FePd4Ni4 in I4/mmm, -3% biaxial strain in the (110) plane by r2SCAN -> lattice constant a 8.014 Å, lattice constant c 3.524 Å, density 10.54 g/cm³, mean distance to the nearest neighbour 2.496 Å, shortest distance from Ni to its first shell of neighbours 2.436 Å, longest distance from Ni to its first shell of neighbours 2.771 Å